| crystal | case | theory | remark | Fermi level position above the In₀.₅Ga₀.₅As VBM where the stable charge state changes between -1 and -2 [eV] |
|---|---|---|---|---|
| interface-adjacent As vacancy in the Al₂O₃/In₀.₅Ga₀.₅As(001) heterostructure with a cation-terminated In₀.₅Ga₀.₅As surface | Al₂O₃ on the lower cation-terminated (001) side of In₀.₅Ga₀.₅As, interface 2, site 1.9 Å into the In₀.₅Ga₀.₅As with a coordination shell of 2 Ga and 2 In | TASK | one site in one model; one charge is only metastable; includes a wider rearrangement of the stack; the same calculation in HSE06 missed its lab check | 1.54 |